DFT-PBEsol predicts that SrO3 in Aea2 has a directionally averaged hole effective mass (harmonic mean) of 2.029 mₑ, an arithmetic mean of the Voigt and Reuss shear moduli of 18.01 GPa, an isotropic Young's modulus in the Voigt–Reuss–Hill (VRH) scheme of 49.33 GPa, a polycrystalline Poisson's ratio ν (Hill average) of 0.370 and a polycrystalline P-wave velocity of 4.663 km/s.
r2SCAN+SOC predicts that ordered CdSiP0.5As1.5 in C2, No. 5 has a directionally averaged hole effective mass (harmonic mean) of 0.189 mₑ.
DFT-PBEsol predicts that ordered AgIn0.5Ga0.5O2 in Pnnm, No. 58 (remark: doubtful) has a directionally averaged hole effective mass (harmonic mean) of 1.221 mₑ.
LMBJ gives SrPdO3 in P63mc, No. 186 a directionally averaged hole effective mass (harmonic mean) of 2.992 mₑ.
TM gives Si2SeO3 in C2, No. 5 a directionally averaged hole effective mass (harmonic mean) of 2.406 mₑ.
DFT-PBEsol gives ordered Ga0.25Al0.75Sb in P-4m2, No. 115 a directionally averaged hole effective mass (harmonic mean) of 0.136 mₑ, an arithmetic mean of the Voigt and Reuss shear moduli of 29.42 GPa, an isotropic Young's modulus in the Voigt–Reuss–Hill (VRH) scheme of 74.58 GPa, a second-order elastic constant C11 of 98.27 GPa and a second-order elastic constant C12 of 22.52 GPa.
AK13 gives ordered MgSn0.5Ge0.5N2 in I-4, No. 82 a directionally averaged hole effective mass (harmonic mean) of 0.937 mₑ.
M11-L predicts that Ga2BP3 in Imm2, No. 44 has a directionally averaged hole effective mass (harmonic mean) of 0.266 mₑ.